Simulation summary

When I6NbV (P-31m) (+1.5% [11-20] uniaxial strain) is calculated with HSE06+D3(BJ), the calculated band gap E_g is 0.89 eV.